crystal & space group & method & calculated density [g/cc] & decomposition energy (negative if stable) [meV atom⁻¹] & cohesive energy [eV/atom] \\
\hline
Li12HgCd5S12 & P-42m & r²SCAN+rVV10 & 3.55 & 24 & 3.29 \\